At the PBE0-D3(BJ)//ωB97X-D3(BJ) level, the gas-phase ion-pair formation e⁻ + VBr → V⁺ + Br⁻ + e⁻ (remark: not checked against measurements) shows a thermochemical threshold energy at 0 K of 7.20 eV.
At the non-spin-polarized r2SCAN+rVV10//rev-vdW-DF2 level, splitting of CH<sub>2</sub>N* into CH<sub>2</sub>* and N* on the Al<sub>3</sub>Ti(110) facet (remark: the same calculation in rev-vdW-DF2 missed its lab check; these minima needn't be the lowest) shows a forward barrier from the local minimum just before the transition state of 1.166 eV and a reverse barrier from the local minimum just after the transition state of 1.453 eV.
At the ωB97M-V//ωB97X-D3(BJ) level, the gas-phase dissociation Ta(NtBu)Br⁺ → Ta(NtBu) + Br⁺ (remark: not checked against measurements; includes a large, rough spin-orbit shift) shows a dissociation energy at 0 K of 8.57 eV.
At the PBE0-D3(BJ)/SMD//B3LYP-D4 with no outer waters and a literature proton hydration energy level, the aqueous-phase conversion of [CeF₄(H₂O)₂]⁻ to [CeF₄(OH)(H₂O)]²⁻ with release of H⁺ (remark: the same calculation in ωB97M-V/SMD missed its lab check; the method's mean absolute error on like measurements is 4.1 log units) shows a pKa at 25 °C of 18.5.
At the r2SCAN+rVV10 level, magnesium-doped ZrO<sub>2</sub> in the polar Pca2_1 phase, Mg on 3.12% of cation sites with compensating V_O on 1.56% of O sites ((001) thin film, -3% epitaxial strain, one Zr<sub>31</sub>MgO<sub>63</sub> SQS supercell, lowest unconstrained path found for ferroelectric switching of 32 f.u.) (remark: not checked against measurements; the path passes a structure below both polar states) shows a switching barrier of 22.9 meV per formula unit.
According to HSE06//r2SCAN+rVV10, hydroxylated monoclinic HfO<sub>2</sub>(001), with 7.6 bridging OH per nm², after replacing 5.7 OH per nm² by Br (1.05 nm² surface cell) has a shift of the vacuum level from the unmodified surface (against the potential deep in the slab) of 1.49 eV.
According to scalar-relativistic PBE0, an isolated pair of neutral Cr and Ir atoms (lowest electronic state found, head-on collision, by centre-of-mass energy) (remark: not checked against measurements; lacks spin-orbit coupling, which matters here) has a distance of closest approach (at 1 eV) of 1.675 Å, a distance of closest approach (at 3 eV) of 1.594 Å, a distance of closest approach (at 10 eV) of 1.450 Å, a distance of closest approach (at 30 eV) of 1.277 Å and a distance of closest approach (at 100 eV) of 1.058 Å.
At the r2SCAN-D4/SMD//B3LYP-D4 level, the SiON wet-etch step in which H<sub>3</sub>PO<sub>4</sub> cleaves the Si-O bond of the model cluster Si(NHSiH<sub>3</sub>)<sub>2</sub>(OH)-OSiH<sub>3</sub> in water (with 3 extra explicit water molecules and 1 M etchant, via an associative route) (remark: this method missed its lab check) shows a Gibbs energy of the reactant complex relative to the separated reactants (25 °C) of 8.4 kJ/mol, a Gibbs energy of the first transition state relative to the separated reactants (Si-O forms, 25 °C) of 44.0 kJ/mol, a Gibbs energy of the first intermediate relative to the separated reactants (adduct, 25 °C) of 8.1 kJ/mol, a Gibbs energy of the second transition state relative to the separated reactants (H transfer, 25 °C) of 16.4 kJ/mol, a Gibbs energy of the second intermediate relative to the separated reactants (adduct, 25 °C) of -0.5 kJ/mol and a Gibbs energy of the third transition state relative to the separated reactants (Si-O forms, 25 °C) of 40.4 kJ/mol.
At the DD-RSH-CAM level, B substituting for S in 2H-molybdenum disulfide shows a highest stable charge of 0.00 e and a lowest stable charge of -1 e.
At the DFT-PBEsol level, Gd-substituted anatase TiO<sub>2</sub> with 2 Gd on the Ti sublattice and 1 vacancy on the O sublattice per 12 f.u. (most favorable arrangement found, no external stress) (remark: the same calculation in r2SCAN+rVV10 missed its lab check; the rutile cell is partly reconstructed; the rutile cell can't hold a distortion that may lower it; the anatase cell is partly reconstructed; these methods wrongly put other TiO2 phases below rutile) shows an energy relative to the rutile phase of -82.5 meV per formula unit.
At the r2SCAN-D4/SMD//B3LYP-D4 with no outer waters level, the aqueous conversion of [CoCl3(H2O)3]⁻ (distorted octahedral, quartet) to [CoCl3(H2O)2]⁻ (trigonal bipyramidal, quartet) (balanced by liquid water) (remark: not checked against measurements) shows a standard Gibbs energy change at 25 °C of -9.9 kJ/mol.
According to RPBE//rev-vdW-DF2, the dissociation of adsorbed SiH<sub>2</sub>I<sub>2</sub> into adsorbed SiHI<sub>2</sub> and H on Cu(111) (remark: an adsorbate has partly split; the barrier may be far too high, as the path may not begin at the reactant's lowest pose; it probably has a faster way to split; only an estimate, as no saddle converged; a reactant or product has no intact minimum) has an activation barrier from the adsorbed reactant of 0.70 eV.
At the DFT-r2SCAN level, HfO<sub>2</sub>:Ce (Pca2₁, Ce on 6.25% of cation sites) (zero stress, single Hf<sub>30</sub>Ce<sub>2</sub>O<sub>64</sub> SQS, homogeneous polarization switching via Pbcm, O ions crossing the cation planes) (remark: not checked against measurements) shows a switching barrier of 177.3 meV per formula unit, an energy of the reversed state relative to the start, with the dopants left in place of -0.1 meV per formula unit and a spontaneous polarization (half the charge switched along c) of 70.6 μC/cm².
At the DFT-PBEsol level, interstitial F in an amorphous SiO<sub>2</sub> stack with Mo(110) electrodes on both sides and 1.8 extra O per nm² (1.7 angstrom from the electrode's outer atomic plane at interface no. 1, 8.9×10¹³ per square centimetre) (remark: one site in one model) shows a number of Bader electrons that the electrode gains from the defect of -0.65 and a Bader charge of the F atom of -0.69 e.
According to DFT-PBEsol, Ta-substituted SrHfO<sub>3</sub> perovskite (2 Ta replacing Hf, 1 Sr vacancy, 8-f.u. cell) (most stable configuration found, fully relaxed, P1 symmetry, pseudocubic a ≤ b ≤ c) (remark: not checked against measurements) has a lattice constant a of 4.035 Å, a lattice constant b of 4.043 Å, a lattice constant c of 4.055 Å, a volume per formula unit of 66.15 Å³, a mean bond angle at the anions that join octahedra of 160.0 degrees and a largest deviation of a cell angle from 90° of 0.2 degrees.
According to HSE06-D3(BJ)//r2SCAN+rVV10 with a ωB97M-V cluster correction, the etch step (*O)2SiF2 + HF(g) + HF(g) → (*O)SiF3 + *OH + HF(g) (HF breaking the Si-O back bond, with a second HF as the proton's relay; once the site has reacted with 1 HF) on a-SiO<sub>2</sub> (1.4 free OH nm⁻²) (reacting Si: initial d(Si-F) = 1.58, 1.58 Å, d(Si-O) = 1.59, 1.60 Å, 1.60 Å bond broken, 1.45 nm² supercell) (remark: r2SCAN+rVV10 missed its lab check on barriers; a lower adsorbed state, with the proton already passed, may exist; one patch of a glass that a learned potential made; one site of one small amorphous model; the surface is metastable, as it has a lower form) has an activation barrier (from the adsorbed state) of 0.75 eV.